Calculated properties

At the rev-vdW-DF2 with spin-orbit coupling level, a two-quintuple-layer α-In2Se3 slab with stacking sequence AbBcA-BaCcB and both tetrahedral sides turned away from the van der Waals gap (at 4 GPa vertical pressure, sites listed from the bottom up, capitals for anions) (remark: not checked against measurements; a layer's own planes slip at some shifts, so it may keep its form only by symmetry) shows a mean electrostatic potential at the upper layer's atoms minus the lower's of 64.1 mV.